AuCuSn₂(112̄0) slab in P3̄m1, 6.5 Å thick film by GGA-PBEsol => density of states within about 0.2 eV of the Fermi level 0.593 states/eV per atom
Mg2ZnO3 in Immm, (001) surface, 18.1 Å film by GGA-PBE => ionization potential 4.41 eV
Na2MoO4 in I41/amd, Mn substituting for Na, 1 in 8 by GGA-PBEsol => substitution energy 3.08 eV
ordered Cd₀.₅Zn₀.₅Te(112̄0) slab in P3m1, 9.0 Å thick film by HSE => electron affinity 3.40 eV
Hf₂Ag(100) slab in I4/mmm, 6.4 Å thick film by GGA-PBE => surface energy 1.79 J/m²
NbP (niobium phosphide) in I4₁md, (110) slab, 8.2 Å thick film by revPBE => electron affinity 3.77 eV
auricupride (AuCu₃), V_Au⁰ center, 32-atom host supercell, Cu-rich regime by MACE-MPA-0 (machine-learned potential) => formation energy 1.33 eV
Sc₃SN₂ in Immm by GGA-PBEsol => theoretical band gap 0.00 eV